Cu6GeNbS8 (space group P63mc); r2SCAN; unscreened plasma frequency 1.55 eV; Fermi-surface rms average of v_F 2.00 ×10⁵ m/s; product of electrical resistivity ρ and carrier mean free path λ 42.1 ×10⁻¹⁶ Ω m²; smallest intraband plasma frequency 1.35 eV; maximum Drude plasma frequency 1.63 eV; product of resistivity and electron mean free path along the most favourable axis 37.3 ×10⁻¹⁶ Ω m²
RbNa2UCl6 (space group R3); r2SCAN+U; valence-band separation E_v1 − E_v2 within the VBM spin channel 0.00 eV
As1 C1 Sc3 (space group Cmcm); r2SCAN; NN Sc–C separation 2.27 Å; NN Sc–As separation 2.75 Å
Na1 O4 Ti2 (space group Pnma); r2SCAN+U; shear modulus μ 88.7 GPa; elastic modulus 224 GPa; Poisson ratio (ν) 0.26; density ρ 4.12 g cm⁻³; incompressibility K 157 GPa; elastic anisotropy (universal index) 0.10